adsorbate-free Ir(111), surface Ir atom (bonded to 9 Ir, and to C and B of the adsorbate; 0.2 Å above the adsorbate-free surface's top heavy atom) beside reacted BMe3 (split into C2H6B (on Ir) and CH3 (on Ir)), adsorbate coverage of 0.98 per nm² / RPBE ΔSCF on r²SCAN+rVV10 geometries (remark: its lab check passed, but had no case like this; other products may be lower) / Ir 4f7/2 core-level binding energy relative to E_F (calibrated against one experimental peak) 60.57 eV / ΔE_B(Ir 4f7/2) relative to the substrate line -0.24 eV